Within SevenNet-l3i5 (machine-learned potential), As1 B2 K6 Sb3 (P1, #1) is found to have a polycrystalline shear modulus in the Voigt-Reuss-Hill approximation of 4.22 GPa, a VRH Young's modulus of 11.44 GPa, a highest Gamma-point phonon wavenumber of the calculated cell of 1070 1/cm, an isotropic Poisson ratio (VRH) of 0.355, a longitudinal wave speed cL in a polycrystal of 2.619 km/s and a vt (polycrystal) of 1.242 km/s.
Within GGA-PBEsol, ordered In0.2Ga0.8As (R3m, #160) (remark: without LO-TO splitting) is found to have a highest optical phonon frequency at Γ of 269 1/cm.
Within HSE06, Mo1 Ni1 Pt2 (P4/mmm, #123) is found to have a formation energy per atom of -0.10 eV/atom.
Within HSE06, BaNiCl6 (R-3m) is found to have a calculated direct gap Eg,dir of 1.396 eV.
Within GGA-PBEsol, Al1 Co1 Ru1 (Cmcm, #63) ((001)-plane biaxial strain: +1.6%, cell clamped out of plane) is found to have a D(E) averaged from about 0.2 eV below to about 0.2 eV above EF of 0.905 states/eV per atom, a spin polarization ratio near the Fermi energy of -19.15 %, a maximum atom-resolved spin moment of 1.623 Bohr magnetons, a strain energy per atom of 9.206 meV/atom and an average in-plane normal stress (+ tensile, − compressive) of 7.073 GPa.
Within HSE06, Mg4 S1 Se1 Te2 (Cm, #8) is found to have a calculated band-gap energy of 2.46 eV.
Mg1 Ru2 Sc3 (P4/mmm, #123) was studied in r²SCAN, where its length of lattice vector a equals 3.236 Å, its lattice constant c equals 10.83 Å, its calculated density equals 5.289 g/cm^3 and its mean distance to the closest neighbouring atom equals 2.811 Å.
Ag2 I4 Te1 (I4/m, #87) was studied in GGA-PBEsol, where its mean atomic volume equals 34.6 A^3/atom.
Within rVV10, Cu1 O4 Sn3 (Amm2, #38) is found to have a mean atomic volume of 18.2 A^3/atom.
Within HSE06, As2 Ga6 In1 P5 (R3m, #160) (uniaxial [11-20] strain of -2.25%) is found to have a lowest optical-branch frequency at the BZ center (negative for an imaginary mode) of 36.70 1/cm.
LuBrI2 (P21/m) was studied in r²SCAN, where its calculated density equals 5.338 g/cm^3, its mean distance to the closest neighbouring atom equals 2.942 Å, its length of lattice vector a equals 8.567 Å, its unit-cell parameter b equals 3.925 Å, its lattice constant c equals 10.11 Å and its cell angle beta (conventional cell) equals 111.5 °.
Within r²SCAN, Ag1 O3 Se1 (P21/m, #11) is found to have a lowest optical-branch frequency at the BZ center (negative for an imaginary mode) of -71.91 1/cm.